Simulation summary

ωB97X-D3(BJ) run on gaseous S(NMe2)2⁻, doublet, in loosely held pieces, anion of: bis(dimethylamido)sulfur (remark: the ion is at best metastable) finished: d_min(S–N) = 1.766 Å